Simulation summary

crystal, symmetry, case, method, remark, result
RaBa14Bi6In6UO42, R-3, -, r²SCANh, -, volume 16 Å³ per atom
La2MnO4, P42/ncm, -, r²SCAN+U, -, bulk modulus 126 GPa
LiSr3AlAs2Se2, P2/m, (10-2) surface, r²SCAN+rVV10, -, surface energy 0.7 J/m²
Ge2P2Se6, P21/c, -, HSE06+D3, -, net magnetic moment 0.0 μB per atom
Ti2IrO6, P42/mnm, neutral O vacancy, r2SCAN, -, change of the net moment by a vacancy -1.99 μB
LiV3O4, R-3m, -, r2SCAN, -, largest atomic moment 2.01 μB; magnetisation 0.00 T; size of the spin polarisation at Fermi level 0.00 %; lead of parallel spins over the best other order -231 meV per magnetic atom
Ag15Pt2Ir15S32, P2/m, -, r2SCAN, -, shear modulus 30 GPa; Young's modulus 82 GPa
SrLaAlGeO6, F-43m, -, HSE06, -, calculated least direct gap 5.19 eV; calculated band gap with spin-orbit coupling 5.18 eV
CsGa3Zr3Te3, Immm, -, r²SCAN+rVV10, -, formation energy -0.8 eV per atom
MgNb35N18, Cm, (201) facet, r2SCAN, -, surface energy 2.7 J/m²
AlGeTe, R-3m, -, r²SCAN+rVV10, -, density 4.49 g/cm³; energy above competing phases -35 meV/atom; cohesive energy 3.77 eV/atom
HgCd(OH)2F2, P21, (100) surface, r²SCAN+rVV10, about 1.2 eV less on a face of like energy, semilocal ionisation energy 6.97 eV; semilocal electron affinity 5.48 eV